Calculated properties

CH3CHC adsorbed on Al/Cu-terminated η2-CuAl(001) (axes b < c < a) was studied in rev-vdW-DF2, where its nearest-neighbour C_ads–Al_surf distance equals 2.02 Å, its length of the longest C-C bond within the adsorbed species equals 1.50 Å and its carbon–hydrogen bond length in the adsorbate equals 1.10 Å.